Calculated properties

With rVV10, we obtain for monoclinic CdSn$_3$At$_8$ [Pm] (remark: doubtful) a hole mass (harmonic mean over directions) of 0.674 m_e.
Calculations on CsTlO2 [R-3m] with revTPSS (remark: doubtful) yield a hole mass (harmonic mean over directions) of 1.090 m_e.
Calculations on monoclinic Li$_2$BaSiSTeSe$_2$ [Cm] with HSE12s yield a hole mass (harmonic mean over directions) of 0.653 m_e.
With DFT-LDA, we obtain for a two-dimensional crystal of monoclinic Sn$_4$PtS$_{10}$ [C2/m] (2-layer stack) a hole mass (harmonic mean over directions) of 0.565 m_e.
Calculations on tetragonal CsLiMgS$_2$ [I$\bar{4}$m2] with r²SCAN yield a hole mass (harmonic mean over directions) of 1.621 m_e.
Calculations on monoclinic Au$_2$AlGaGe$_2$Se$_8$ [C2] with HSE (remark: doubtful) yield a hole mass (harmonic mean over directions) of 0.325 m_e.
Calculations on trigonal AlSnO$_3$ [P$\bar{3}$1m] with r²SCAN yield a hole mass (harmonic mean over directions) of 0.537 m_e.
Calculations on CuGeO3 [C2/m] with EV93 (remark: not the ground state; doubtful) yield a hole mass (harmonic mean over directions) of 2.346 m_e.
With r²SCAN, we obtain for SrCuBiSe3 [P21/m] (remark: doubtful) a hole mass (harmonic mean over directions) of 1.276 m_e.
With r²SCAN, we obtain for PbCd3Se4 [I-42m] a hole mass (harmonic mean over directions) of 0.875 m_e, a shear modulus (Hill average) of 5.03 GPa, a Young's modulus (Hill average) of 14.56 GPa, an elastic constant C11 of 54.92 GPa, an elastic constant C12 of 42.63 GPa and an elastic constant C13 of 42.31 GPa.
With r²SCAN, we obtain for monoclinic InGa$_3$Al$_4$N$_6$P$_2$ [Cm] a hole mass (harmonic mean over directions) of 0.794 m_e and an energy of mixing from Ga2Al2N3P and In2Al2N3P in the Cmm2 structure of 16.67 meV/atom.
With r²SCAN+D3(BJ), we obtain for orthorhombic Cs$_2$CuAgO$_2$ [Fmmm] (remark: doubtful) a hole mass (harmonic mean over directions) of 3.225 m_e.
Calculations on monoclinic Rb$_4$SbAsSn$_2$H$_2$ [Pm] with r²SCAN yield a hole mass (harmonic mean over directions) of 0.495 m_e and an energy of mixing from Rb2SbSnH and Rb2AsSnH in the P21/m structure of 5.962 meV/atom.
Calculations on triclinic Ag$_4$Hg$_2$Sn$_2$SeS$_7$ [P1] with r²SCAN yield a hole mass (harmonic mean over directions) of 0.212 m_e and an energy of mixing from Ag2HgSnSe4 and Ag2HgSnS4 in the Pmn21 structure of -0.493 meV/atom.
Calculations on tetragonal Cs$_2$ZnSnSe$_4$ [I$\bar{4}$2m] with r²SCAN+D3(BJ)+SOC yield a hole mass (harmonic mean over directions) of 0.606 m_e.
Calculations on orthorhombic BaSn$_2$O$_3$ [Cmcm] with vdW-DF2 yield a hole mass (harmonic mean over directions) of 0.462 m_e.
With DFT-LDA, we obtain for tetragonal NaLiMnI$_4$ [I$\bar{4}$] a hole mass (harmonic mean over directions) of 1.232 m_e and a largest spin moment on one atom of 4.163 μB.
With rev-vdW-DF2, we obtain for a sheet of Pb2CdO2Cl2 [C2/m] (2 layers) a hole mass (harmonic mean over directions) of 1.775 m_e.
With SOGGA11, we obtain for tetragonal Zn$_2$SnS$_4$ [P$\bar{4}$2m] a hole mass (harmonic mean over directions) of 0.793 m_e and a median energy of the optical transitions of 6.036 eV.
Calculations on monoclinic BaPb$_2$Zr$_3$O$_9$ [C2] with r²SCAN (remark: doubtful) yield a hole mass (harmonic mean over directions) of 2.255 m_e.
Calculations on triclinic Al$_3$Sc$_6$InGa$_2$N$_{12}$ [P$\bar{1}$] with r²SCAN+rVV10 yield a hole mass (harmonic mean over directions) of 0.647 m_e.
Calculations on SrAu2SnSe4 [I222] with MVS yield a hole mass (harmonic mean over directions) of 0.373 m_e.
With r²SCAN, we obtain for trigonal HfPt$_2$O$_6$ [P$\bar{3}$1m] (remark: doubtful) a hole mass (harmonic mean over directions) of 2.168 m_e.
With r²SCAN+D3(BJ), we obtain for a two-dimensional crystal of orthorhombic AuGaTe$_2$ [Ibam] (1-layer-thick film) a hole mass (harmonic mean over directions) of 0.261 m_e.
Calculations on Mg4SeTe3 [Amm2] with PBEsol+D3(BJ) yield a hole mass (harmonic mean over directions) of 0.438 m_e.
In experiments on Y3NbO7 (Fm-3m), the Young's modulus is 236 GPa. With r²SCAN, we obtain for orthorhombic Y$_3$NbO$_7$ [C222$_1$] a hole mass (harmonic mean over directions) of 1.869 m_e, a shear modulus (Hill average) of 82.84 GPa, a Young's modulus (Hill average) of 209.1 GPa, a Poisson's ratio (Hill average) of 0.262, a longitudinal speed of sound in a polycrystal of 6.930 km/s and a transverse speed of sound in a polycrystal of 3.935 km/s.
Calculations on Ba5S4Te [I4/m] with r²SCAN (remark: doubtful) yield a hole mass (harmonic mean over directions) of 0.698 m_e.
Calculations on triclinic Pb$_2$Bi$_2$AsPO$_{10}$ [P1] with r²SCAN (remark: doubtful) yield a hole mass (harmonic mean over directions) of 3.233 m_e.
Calculations on SnGeSSe3 [P21/m] with r²SCAN+D3(BJ) yield a hole mass (harmonic mean over directions) of 0.495 m_e.
Calculations on rhombohedral NaLiMn$_2$Cl$_6$ [R3] with DFT-LDA (remark: doubtful) yield a hole mass (harmonic mean over directions) of 2.931 m_e.
Calculations on SrMg5S6 [C2/m] with GLLB-SC yield a hole mass (harmonic mean over directions) of 0.614 m_e.
With r²SCAN+D3(BJ)-ATM, we obtain for tetragonal In$_4$GaP$_5$ [I$\bar{4}$] a hole mass (harmonic mean over directions) of 0.182 m_e.